compound; space group; system; functional; remark; result
Al4BaO7; C2/c; -; DFT (r2SCAN); -; "frequency of the most intense IR-active phonon 742 cm-1; intensity of the strongest IR band 1239 km/mol; infrared intensity sum 7610 km/mol; wavenumber of the highest-lying longitudinal polar phonon 1019 cm-1"
Al5Sc3O12; Ia-3d; at 300 K; DFT (r2SCAN); -; "wavenumber below which modes carry 50% of the heat in a polycrystal with 100 nm grains 87 cm-1; wavenumber below which modes carry 90% of the heat in a polycrystal with 100 nm grains 348 cm-1"
Rh3DyC; Pm-3m; holes; r2SCAN + SOC; The undoped crystal's own electrons and holes change the coefficient by 10 μV/K or more up to 10²⁰ per cm³ at 300 K, up to 10²⁰ at 600 K and up to 10²¹ at 900 K, and the second set's often at heavier doping and lower temperature too. Those values, of which some even have their sign reversed, hang on the overlap, and on giving electrons and holes the same relaxation time. r2SCAN can close a real gap. In the DFT code and without spin-orbit coupling, HSE06 gives these bands no gap; "S at carrier concentration 1e+18 cm⁻³ and T = 900 K -7 uV/K; S at carrier concentration 1e+19 cm⁻³ and T = 900 K -7 uV/K; S at carrier concentration 1e+20 cm⁻³ and T = 900 K -4 uV/K; S at carrier concentration 1e+21 cm⁻³ and T = 900 K 28 uV/K"
Mo5Cu4O17; P-1; -; DFT (r2SCAN); -; "dNN(Mo–O) 1.72 Å; dNN(Cu–O) 1.94 Å"